Simulation summary

| formula | space group | case | functional | photon energy at which the absorption coefficient reaches 10 μm⁻¹ [eV] | reflectance R at λ = 589 nm [%] | refractive index n (λ = 589 nm) | 589 nm extinction coefficient | refractive index n (λ = 193 nm) | 193 nm extinction coefficient |
|---|---|---|---|---|---|---|---|---|---|
| rhombohedral silver bismuth diselenide | R-3m | 6 GPa | r2SCAN meta-GGA | 1.620 | 60.12 | 6.927 | 2.577 | 1.076 | 1.594 |
| orthorhombic ordered YGa2Sc0.5Al0.5N4 | Amm2 | -3% strain along [001], no Poisson relaxation | HLE16 | 4.095 | 17.78 | 2.458 | 0.000 | 2.522 | 1.745 |